Relaxed structures from a DFT study of one Sr atom on free-standing graphene with a six-atom hole (one ring) whose 6 rim atoms each carry one F

They can include metastable forms and reference structures, such as a clean host or a free molecule. Learned potentials proposed many of the starting structures, and made any amorphous part.

A slab (C66F6Sr), relaxed in r2SCAN+rVV10:
73
Lattice="14.7285 0 0 -7.3642 12.7552 0 0 0 14" pbc="T T F"
C 0 7.086 5.778
C -1.233 7.792 5.772
C 1.231 7.792 5.768
C -1.23 9.213 5.78
C 1.227 9.212 5.775
C -0.001 9.926 5.771
C -0.001 5.676 5.928
C -2.462 7.082 5.87
C 2.46 7.082 5.866
C -2.45 9.918 5.931
C 2.448 9.918 5.921
C -0.001 11.345 5.87
C -1.235 4.981 6.042
C 1.234 4.98 6.048
C -2.466 5.671 5.987
C 2.464 5.67 5.989
C -3.687 7.787 5.988
C 3.685 7.785 5.983
C -3.669 9.195 6.046
C 3.668 9.196 6.038
C -2.434 11.335 6.05
C 2.433 11.333 6.035
C -1.223 12.054 5.991
C 1.22 12.054 5.984
C 6.141 0.712 6.173
C 8.586 0.712 6.167
C 7.362 1.422 6.185
C 7.362 2.837 6.247
C 3.685 4.964 6.173
C 6.137 4.96 6.247
C 8.588 4.96 6.245
C 11.04 4.963 6.168
C 4.912 5.667 6.186
C 9.813 5.667 6.183
C 4.907 7.08 6.167
C 9.818 7.08 6.167
F 1.35 0.78 6.348
F 13.377 0.781 6.338
C 4.929 1.422 6.345
C 9.796 1.421 6.335
C 4.916 2.839 6.326
C 9.809 2.84 6.321
C 6.139 3.546 6.26
C 8.586 3.546 6.258
C 3.693 3.559 6.345
C 11.031 3.56 6.337
C 7.362 5.664 6.256
C 7.363 7.078 6.318
C 6.128 7.777 6.335
C 8.597 7.775 6.336
F 7.364 11.196 6.341
C -1.242 3.61 6.431
C 1.239 3.612 6.44
C -4.859 9.875 6.437
C 4.856 9.875 6.427
C -3.618 12.025 6.442
C 3.617 12.026 6.423
C 3.709 0.703 6.485
C 11.017 0.703 6.469
C 2.547 1.47 6.522
C 12.18 1.471 6.507
C 2.463 2.862 6.484
C 12.263 2.862 6.473
C 6.117 9.19 6.471
C 8.609 9.191 6.475
C 7.364 9.814 6.51
C -0.003 3.125 6.797
C -4.659 11.192 6.799
C 4.657 11.194 6.785
F -0.006 2.228 7.892
F -5.436 11.637 7.899
F 5.432 11.641 7.884
Sr 7.362 12.753 8.232

A slab (C66F6Sr, net moment 1.2 μB), relaxed in r2SCAN+rVV10:
73
Lattice="14.7285 0 0 -7.3642 12.7552 0 0 0 14" pbc="T T F"
F 1.472 0.852 5.345
F 7.362 11.052 5.35
F 13.253 0.851 5.352
C -0.001 7.091 5.833
C -1.229 7.795 5.833
C 1.226 7.795 5.831
C -1.224 9.21 5.835
C 1.223 9.209 5.832
C -0.001 9.921 5.832
C 2.54 1.468 5.884
C 12.185 1.468 5.886
C -1.229 4.974 5.94
C 1.229 4.974 5.938
C -0.001 5.676 5.89
C -2.458 7.084 5.906
C 2.457 7.084 5.9
C -3.673 9.203 5.944
C 3.671 9.203 5.939
C 7.362 9.819 5.89
C -2.451 9.918 5.893
C 2.448 9.918 5.89
C -2.443 11.333 5.941
C 0 11.341 5.903
C 2.442 11.332 5.939
C -2.463 5.672 5.972
C 2.46 5.673 5.967
C -3.684 7.789 5.975
C 3.682 7.788 5.969
C -1.224 12.051 5.971
C 1.22 12.051 5.97
C 3.693 0.717 6.09
C 6.141 0.707 6.134
C 8.586 0.707 6.133
C 11.032 0.716 6.087
C 2.468 2.843 6.086
C 12.26 2.842 6.089
C -1.233 3.563 6.091
C 1.232 3.565 6.092
C 3.682 4.966 6.133
C 11.044 4.965 6.136
C 4.904 7.082 6.136
C 9.822 7.082 6.139
C 6.135 9.194 6.091
C 8.589 9.197 6.096
C -4.897 9.907 6.098
C 4.892 9.905 6.094
C -3.664 12.042 6.095
C 3.662 12.041 6.09
C 4.918 1.424 6.187
C 7.362 1.416 6.189
C 9.806 1.423 6.186
C 4.914 2.838 6.221
C 9.812 2.838 6.223
C 3.691 3.551 6.185
C 11.034 3.551 6.188
C 4.906 5.67 6.191
C 9.818 5.671 6.193
C 7.363 7.079 6.226
C 6.134 7.782 6.19
C 8.59 7.783 6.193
C 7.363 2.835 6.256
C 0 2.978 6.315
C 6.14 3.546 6.257
C 8.585 3.546 6.257
C 6.137 4.96 6.258
C 8.589 4.96 6.259
C 7.362 5.664 6.26
C -4.786 11.267 6.318
C 4.785 11.266 6.316
F 0.001 1.763 6.998
F -5.84 11.877 6.994
F 5.837 11.874 6.998
Sr 14.726 0.001 8.655

A slab (C66F6Sr), relaxed in r2SCAN+rVV10:
73
Lattice="14.7285 0 0 -7.3642 12.7552 0 0 0 14" pbc="T T F"
F 7.431 11.125 4.847
F 1.41 0.816 4.942
F 13.353 0.871 4.862
C 1.213 9.202 5.047
C -0.01 7.084 5.091
C 2.447 7.076 5.134
C -1.238 7.787 5.086
C 1.215 7.787 5.065
C -1.233 9.202 5.084
C 3.665 9.202 5.126
C -0.012 9.912 5.059
C 2.439 9.91 5.081
C -0.012 11.335 5.124
C 2.44 11.326 5.125
C 12.192 1.462 5.24
C -2.472 5.665 5.237
C -0.01 5.669 5.19
C 2.452 5.666 5.236
C -2.468 7.077 5.159
C -3.693 7.779 5.231
C 3.671 7.783 5.17
C -3.68 9.198 5.241
C 7.363 9.826 5.23
C -2.459 9.91 5.177
C -2.453 11.324 5.244
C -1.231 12.044 5.224
C 1.213 12.041 5.164
C 8.579 0.697 5.307
C 11.029 0.693 5.304
C -1.236 4.967 5.254
C 1.217 4.968 5.257
C 4.895 7.079 5.312
C 6.116 9.202 5.3
C 4.87 9.935 5.271
C 3.676 12.003 5.273
C 6.135 0.699 5.375
C 7.358 1.407 5.382
C 9.807 1.412 5.365
C 2.52 1.455 5.352
C 7.356 2.829 5.438
C 9.806 2.827 5.418
C 12.251 2.839 5.43
C 8.577 3.538 5.436
C 11.025 3.543 5.439
C 3.675 4.962 5.385
C 6.13 4.954 5.441
C 8.579 4.951 5.444
C 11.034 4.96 5.377
C 4.899 5.666 5.387
C 7.354 5.657 5.436
C 9.81 5.662 5.404
C 7.353 7.076 5.416
C 9.814 7.073 5.372
C 6.127 7.785 5.364
C 8.582 7.774 5.432
C 8.585 9.188 5.419
C 3.687 0.706 5.482
C 4.912 1.416 5.48
C 2.456 2.839 5.489
C 4.906 2.831 5.481
C 3.684 3.544 5.486
C 6.134 3.54 5.457
C -1.24 3.568 5.477
C 1.22 3.57 5.492
C -4.893 9.895 5.463
C 4.876 11.316 5.498
C -3.663 12.024 5.48
C -0.01 3.003 5.782
C -4.769 11.242 5.768
F -0.002 1.882 6.561
F -5.736 11.807 6.55
Sr 6.607 12.32 7.134
F 5.998 12.14 9.153
